Compound & Symmetry & Case & Functional & Remark & Result \\
\hline
Ti$_3$V$_2$C$_5$ & - & film with its surfaces parallel to the (010) planes, thickness ≈ 8 Å, Cr substituted for the outermost Ti & PBEsol & - & magnetization M 0.05 Bohr magnetons per atom \\
IrCo & P$\bar{3}$m1, #164 & (10$\bar{1}$0) surface plane, slab thickness = 9.2 Å & HISS & - & magnetization M 1.30 Bohr magnetons per atom \\
MgHgO2 & R-3m & In substituting for Mg, 1 in 13 & MACE-MPA-0 (machine-learned potential) & - & ΔE$_{sub}$ 1.63 eV \\
GdPd2Ga2Si & Cmmm & - & PET-OMat-S (machine-learned potential) & - & atomic volume 17.6 A^3/atom \\
SrPdIn & P$\bar{6}$m2, #187 & neutral Pd vacancy, calculated in a cell of 36 atoms & r²SCAN & - & density of states N(E) averaged over approximately E$_F$ ± 0.4 eV 0.615 states/eV per atom \\
Ni$_2$Cu & C2/c, #15 & (001) surface plane, slab thickness = 8.1 Å & HSE06 & doubtful: it includes the strain energy of another functional's geometry & specific surface energy 1.18 J/m^2 \\
Nb$_5$WC$_3$N$_3$ & P3m1, #156 & - & HSE06 & - & density of states N(E) averaged over approximately E$_F$ ± 0.4 eV 0.292 states/eV per atom \\
MgHfN$_2$ & I4$_1$/amd, #141 & Au substitutional on Mg, substituted fraction x = 1/8 & r²SCAN0 & doubtful & calculated energy gap between occupied and unoccupied states 0.000 eV; total spin magnetic moment of the cell 0.500 μB; maximum atom-resolved spin moment 0.195 μB \\